Simulation summary

According to r²SCAN+rVV10, Si2Cl6 on the AlN(0001) surface with 3/4 ML NH2 and 1/4 ML NH3 on the top Al atoms (non-dissociative adsorption, θ = 1.00 nm⁻²) (remark: the slab has an unscreened polarization field; at best metastable, as a reacted form is lower in r2SCAN+rVV10) has a shortest nonbonded distance from adsorbate Cl to surface H of 2.77 Å, a largest change in Si-Si bond length on adsorption of 0.030 Å and a largest change in Si-Cl bond length on adsorption of 0.008 Å.
At the r²SCAN+rVV10 level, SiMeCl3 adsorbed on Si(100)-(2×1), with one H on each dimer atom (non-dissociative adsorption, θ = 0.85 nm⁻²) shows a shortest nonbonded distance from adsorbate Cl to surface H of 2.98 Å, a largest change in Si-Cl bond length on adsorption of 0.005 Å, a largest change in Si-C bond length on adsorption of -0.001 Å and a largest change in C-H bond length on adsorption of 0.000 Å.
At the r²SCAN+rVV10 level, Cl2 on the fully Si–H terminated 4H-SiC(0001) surface (non-dissociative adsorption, θ = 1.02 nm⁻²) shows a shortest nonbonded distance from adsorbate Cl to surface H of 2.25 Å and a largest change in Cl-Cl bond length on adsorption of 0.024 Å.
According to r²SCAN+rVV10, Si2Cl6 on alpha-cristobalite SiO2(101) bearing 4.9 surface Si-CH3 groups per nm² (non-dissociative adsorption, θ = 0.61 nm⁻²) has a shortest nonbonded distance from adsorbate Cl to surface H of 2.88 Å, a largest change in Si-Cl bond length on adsorption of 0.005 Å and a largest change in Si-Si bond length on adsorption of 0.003 Å.